crystal	space group	case	theory	remark	theoretical band gap [eV]	experiment
manganous oxide	R$\bar{3}$m, No. 166	-	r²SCAN	-	1.8	MnO (Fm-3m): band gap = 3.6 eV (298 K)
In$_{6}$As$_{5}$N	P31m, No. 157	+2.4% (0001) biaxial strain, out-of-plane dimension fixed	HSE	-	0.0	-
corundum-type indium sesquioxide	R$\bar{3}$c, No. 167	-2% equibiaxial strain in (0001)	HSE06@PBE	-	2.5	unstrained In2O3 (corundum type, R-3c): band gap = 3.0 eV (approximate)
SnGeO$_{3}$	Cm, No. 8	-	PBEsol+D3(BJ)	doubtful: the gap is so narrow that the bands may be crossed or inverted	0.1	-
H$_{2}$Sb$_{2}$HfO$_{6}$	P$\bar{3}$m1, No. 164	-	HSE06@PBE	-	4.6	-
Zn$_{3}$MoN$_{4}$	P2$_{1}$, No. 4	-	HSE06@PBE	-	1.7	-
VSnS$_{4}$	P2/m, No. 10	-	HSE	not the ground state	0.0	-
trinickel nitride	P6$_{3}$22, No. 182	-	HSE	-	0.0	-
Hf$_{4}$WC$_{5}$	R$\bar{3}$m, No. 166	-1% equibiaxial strain in (0001)	GGA-PBE	-	0.0	-
Al$_{3}$As$_{2}$Sb	I$\bar{4}$m2, No. 119	-	GGA-PBEsol	-	1.1	-
Bi$_{3}$SbTe$_{6}$	R3m, No. 160	-1% equibiaxial strain in (0001)	HSE03	-	0.6	-
WMo$_{3}$Te$_{8}$	Pmm2, No. 25	under uniaxial strain of +2% in the [100] direction, other dimensions fixed	rev-vdW-DF2	-	0.7	-
GaAl$_{3}$S$_{4}$	I$\bar{4}$2m, No. 121	-	PW91	-	0.0	-
monoclinic tungstic oxide	P2$_{1}$/c, No. 14	+1.6% equibiaxial strain in (001)	HSE06@PBE	-	2.8	WO3 (P21/c): band gap = 2.7 eV (n-type)
Ge$_{2}$SeTe	Cm, No. 8	-	HSE06@PBE	-	0.6	-
BaCaZr$_{2}$O$_{6}$	Fm$\bar{3}$m, No. 225	-	GGA-PBE	-	3.2	-
rutile germanium oxide	-	-	GW (G0W0@PBE)	-	3.6	band gap = 4.68 eV (rutile)
ScBi$_{2}$FeO$_{6}$	R3, No. 146	+2% equibiaxial strain in (0001)	PBEsol+U	-	2.0	-
scandium monogermanide	Cmcm, No. 63	+0.5% equibiaxial strain in (100)	GGA-PBEsol	-	0.0	-
lead niobate	R3, No. 146	-	RPBE	-	2.8	-
RbBiF₄	R3̄m	same cell size and shape as KBiF₄	HSE06@PBE	-	6.1	-
GaAlN$_{2}$	P3m1, No. 156	-	PBE0@PBE	-	4.6	-
Mg$_{3}$N$_{2}$O$_{8}$	P2$_{1}$/c, No. 14	under uniaxial strain of +2% in the [001] direction	PBE+D3	-	4.9	-
NiCu$_{3}$	I4/mmm, No. 139	-	r²SCAN	-	0.0	Cu0.75Ni0.25 (alloy, Fm-3m): band gap = 0 eV (metallic, no gap)
GeZr2O6	C222	on the lattice of GeTi2O6	GGA-PBE	-	4.4	-
FeCoPdNi	Pmmm, No. 47	under uniaxial strain of +1.5% in the [010] direction	BLYP	-	0.0	-
AgAu$_{4}$Pd	P$\bar{6}$m2, No. 187	under 12 GPa	GGA-PBE	-	0.0	-
Cd3ZnSe4	P-43m	-	LDA	-	0.7	-
O3-type sodium cobalt oxide	-	-	GGA-PBEsol	doubtful	0.8	-
GaBN$_{2}$	Pmm2, No. 25	under 3 GPa	PBE0@PBE	-	4.5	-
magnesium dicarbide	C2/c, No. 15	-	HSE	-	4.0	-
KInClBr	Amm2, No. 38	-	rev-vdW-DF2	-	1.6	-